Simulation summary

According to r2SCAN, VMo8 (I4/mmm) has a unit cell dimension a of 9.393 Å, a unit cell dimension c of 3.134 Å, a density of 9.833 g/cm³ and a nearest-neighbor distance averaged over all atoms of 2.701 Å.
At the r2SCAN level, BaCa2NP (P4/mmm) (external pressure of 6 GPa) shows a unit cell dimension a of 4.677 Å, a density of 3.864 g/cm³, a nearest-neighbor distance averaged over all atoms of 2.580 Å, a shortest bond length from Ca to its first coordination sphere of 2.339 Å, a d_max from Ca to its first coordination shell of 2.339 Å and a ΔV/V0 of -8.505 %.
At the r2SCAN level, Ta2W3CrN6 (C2/m) shows a unit cell dimension a of 14.76 Å, a b-axis length of 2.857 Å, a unit cell dimension c of 5.721 Å, a density of 14.45 g/cm³, a nearest-neighbor distance averaged over all atoms of 2.150 Å and a β angle of the conventional unit cell of 90.04 °.
At the PBEsol level, NaLi2Ba3SbBi2 (Amm2) shows a unit cell dimension a of 5.009 Å, a b-axis length of 14.10 Å, a unit cell dimension c of 8.416 Å, a density of 5.525 g/cm³ and a nearest-neighbor distance averaged over all atoms of 3.255 Å.
According to r2SCAN, In3AsSb2 (P-3m1) has a unit cell dimension a of 4.167 Å, a unit cell dimension c of 21.12 Å, a density of 6.934 g/cm³, a nearest-neighbor distance averaged over all atoms of 2.943 Å, a shortest bond length from Sb to its first coordination sphere of 3.001 Å and a d_max from Sb to its first coordination shell of 3.096 Å.
At the r2SCAN level, V2B (I4/mcm) shows a unit cell dimension a of 5.333 Å, a unit cell dimension c of 4.401 Å, a density of 5.979 g/cm³, a nearest-neighbor distance averaged over all atoms of 2.251 Å, a shortest bond length from V to its first coordination sphere of 2.276 Å and a d_max from V to its first coordination shell of 2.818 Å.
According to r2SCAN, Zn6Te5Se (I222) has a unit cell dimension a of 4.277 Å, a b-axis length of 7.315 Å, a unit cell dimension c of 19.21 Å, a density of 6.128 g/cm³ and a nearest-neighbor distance averaged over all atoms of 2.618 Å.
According to rev-vdW-DF2, MnGeSe4 (P2/m) (NSP calculation) has a unit cell dimension a of 6.054 Å, a b-axis length of 3.361 Å, a unit cell dimension c of 6.495 Å, a density of 5.924 g/cm³ and a nearest-neighbor distance averaged over all atoms of 2.425 Å.